Computed values

| compound | symmetry | method | permittivity at 633 nm (ε1) | permittivity at 633 nm (ε2) |
|---|---|---|---|---|
| Ag4 Ca3 Sr1 | No. 25 | r2SCAN | -10 | 9.5 |
| Mg1 Mn1 Sc2 | No. 123 | r2SCAN | -4.1 | 13 |
| C1 Ca1 Co2 P1 | No. 63 | r2SCAN | 6.0 | 20 |
| Al1 Ba2 In3 Mg4 | No. 115 | r2SCAN | -1.5 | 15 |